Calculated properties

formula & space group & system & method & remark & result \\
\hline
BaPd2Bi3 & R-3m & - & vdW-DF2 & - & DOS within ~0.4 eV of E$_{F}$ 0.409 states/eV per atom \\
intermetallic Fe$_{6}$PdNi$_{5}$ & Cmmm, #65 & - & r²SCAN+rVV10 & - & DOS within ~0.4 eV of E$_{F}$ 0.616 states/eV per atom; electron spin polarization in an energy window around E$_{F}$ -56.68 %; largest single-site spin moment (m$_{max}$) 3.045 μB \\
rock-salt hafnium monocarbide & - & Na$_{\mathrm{Hf}}$, 1/16 substitution & rev-vdW-DF2 & - & DOS within ~0.4 eV of E$_{F}$ 0.260 states/eV per atom \\
Mn2Fe3Ni3 & P4mm & neutral Mn vacancy (next to 4 Fe and 8 Ni), 32-atom cell & r²SCAN & - & DOS within ~0.4 eV of E$_{F}$ 0.716 states/eV per atom; electron spin polarization in an energy window around E$_{F}$ -54.46 %; M$_{tot}$ per cell 67.44 μB; largest single-site spin moment (m$_{max}$) 3.663 μB \\
intermetallic Sr$_{2}$Mg$_{5}$In$_{3}$ & P$\bar{4}$m2, #115 & In$_{\mathrm{Mg}}$[0] (site 4 of 4), simulation box of 30 atoms & LDA & - & DOS within ~0.4 eV of E$_{F}$ 0.451 states/eV per atom \\
intermetallic Pt$_{2}$CuAl & P4/mmm, #123 & Si$_{\mathrm{Al}}$, 12.5% Si-doped & GGA-PBEsol & doubtful: the k-mesh, or the interpolation on it, may be too coarse & DOS within ~0.4 eV of E$_{F}$ 0.210 states/eV per atom \\
hafnium vanadium nitride (Hf$_{3}$VN$_{4}$) & R$\bar{3}$m, #166 & - & r²SCAN & - & DOS within ~0.4 eV of E$_{F}$ 0.410 states/eV per atom \\
Y$_{4}$SnSbSe$_{2}$ & P2/m, #10 & - & HSE06 & - & DOS within ~0.4 eV of E$_{F}$ 0.242 states/eV per atom; G$_{VRH}$ 41.89 GPa; Hill-averaged Young's modulus 103.8 GPa; VRH Poisson's ratio 0.239; v$_{L}$ (polycrystal) 4.589 km s⁻¹; polycrystalline transverse sound velocity 2.686 km s⁻¹ \\
intermetallic Co$_{5}$NiAgCu & P2, #3 & V$_{\mathrm{Ni}}$[0], simulation box of 32 atoms & r²SCAN & - & DOS within ~0.4 eV of E$_{F}$ 0.810 states/eV per atom; electron spin polarization in an energy window around E$_{F}$ -67.25 %; M$_{tot}$ per cell 40.47 μB; largest single-site spin moment (m$_{max}$) 2.070 μB \\
ordered Y$_{2}$ZrAs$_{2.5}$P$_{0.5}$ & Cm, #8 & - & r²SCAN & - & DOS within ~0.4 eV of E$_{F}$ 0.284 states/eV per atom \\
intermetallic CaZnIn & P31m, #157 & - & HSE06 & - & DOS within ~0.4 eV of E$_{F}$ 0.464 states/eV per atom \\
intermetallic Sc$_{6}$MnGa$_{5}$ & Immm, #71 & Lu$_{\mathrm{Sc}}$ (next to 6 Ga, 2 Mn and 6 Sc), 1/12 substitution & GGA-PBEsol & doubtful: it relaxed to a cell whose proportions differ from the given one's by over 8% & DOS within ~0.4 eV of E$_{F}$ 0.437 states/eV per atom \\